When a near-interface Ge dangling bond with two O and one Ge back-bonds at GeO2 on Ge(001) (model 2) (1.2 Å into the a-GeO2 from interface 1) is calculated with DFT-r2SCAN (remark: one site in one model; the same calculation in HSE06 missed its lab check), the transition level above valence band of Ge (+1/-1) is 0.22 eV.
We ran DFT-HSE06 on a Ge dangling bond (backed by two Ge and one O) with P in place of the Ge near the interface of Al2O3 on Ge(001) (d = 0.8 Å into Ge, interface 1: upper Ge(001)/Al2O3) (remark: one site in one model; one charge is only metastable; this method missed its lab check) and found that its transition level above valence band of Ge (0/-1) is 1.07 eV and its transition level above valence band of Ge (0/-2) is 0.73 eV.
We ran DFT-HSE06 on a Ge dangling bond (backed by two Ge and one O) with P in place of the Ge near the interface of HfO2 on Ge(001) (0.3 Å into the Ge from interface 2, the lower (001) face of Ge against HfO2) (remark: one site in one model; a metastable level; includes a wider rearrangement of the stack; this method missed its lab check) and found that its transition level above valence band of Ge (-1/-2) is 0.41 eV.
We ran DFT-HSE06 on a Ge dangling bond (backed by three Ge) near the interface of SiO2 on Ge(001) (0.7 Å into the Ge from interface 1) (remark: one site in one model; one charge is only metastable; this method failed its lab check on Si and SiC) and found that its transition level above valence band of Ge (+1/0) is -0.43 eV and its transition level above valence band of Ge (0/-1) is -0.04 eV.